Computed values

When CH3CH2O on acac-precovered Ir(111) (3.1 acac/nm²) (1.61 nm² cell, acac: acetylacetonate) is calculated with r2SCAN+rVV10//rev-vdW-DF2 (remark: the same calculation in rev-vdW-DF2 missed its lab check on clean surfaces; the layer has a lower arrangement that the search missed; the search may have missed a lower arrangement of the layer), the formation energy (against CH4(g), H2O(g) and H2(g)) is 2.04 eV.